Computed values

Formula, Case, Method, Remark, Soft phonon frequency for polarization along a [cm^-1], Soft phonon frequency for polarization along b [cm^-1], Soft-mode wavenumber along c [cm^-1], Soft-mode fraction of the ionic dielectric constant along a, "Soft-mode fraction of the ionic dielectric tensor component ε_ion,bb", Ratio of the soft-mode dielectric strength to the ionic permittivity along c
CaHfO₃ perovskite, "biaxially strained (001) film, ε = -2%, space group P21/m, pseudo-cubic frame with a ≤ b", r2SCAN+rVV10, this method missed its lab check; r2SCAN+rVV10 missed a lab check of how strain shifts anatase's soft mode, 204, 134, 115, 0.11, 0.31, 0.14